Calculated properties

| compound | symmetry | system | method | remark | result |
|---|---|---|---|---|---|
| tetragonal Sc2Ca2Sb2P | I4/mmm, No. 139 | (1 0 0) slab, film thickness 4.8 Å | r²SCAN | - | D(E) averaged from about 0.2 eV below to about 0.2 eV above EF 0.732 states/eV per atom |
| monoclinic Al3PAs2 | Pm, No. 6 | substitutional Te on the P site (site 1 of 2), substituted fraction x = 1/8 | r²SCAN | - | unit cell dimension a 6.909 Å; cell length b 3.981 Å; unit-cell parameter c 9.745 Å; average nearest-neighbor distance at the 4-coordinate dopant site 2.686 Å; ΔV/V (per-atom volumes) 1.211 % |
| tetragonal Ni4W3MoV8 | I4/mmm, No. 139 | - | HSE06 | doubtful: the cell and its end members may not have kept one structure | V2MoNi–V2WNi mixing energy (P4/mmm endmembers as reference) 0.915 meV/atom |
| RbLiZnSe2 | I-4m2 | - | r²SCAN | - | mean atomic volume 24 Å³ per atom |
| tetragonal IrBa2O4 | I4/mmm, No. 139 | substitutional P on the Ir site, substituted fraction x = 1/5 | MS-B86bl | doubtful: it includes the strain energy of another functional's geometry | substitution energy E_sub -4.7 eV |
| trigonal TaCs2Br6 | P-3m1, No. 164 | - | HSE06 | - | D(E) averaged from about 0.2 eV below to about 0.2 eV above EF 0.888 states/eV per atom |
| monoclinic Cd2BaK2Te4 | C2/m, No. 12 | (0 1 0) slab, film thickness 4.6 Å | HSE06 | - | E_vac − E_CBM 2.4 eV |
| monoclinic Sr4Li4As3P | Pm, No. 6 | - | evGW@r²SCAN | - | theoretical band gap 2.1 eV |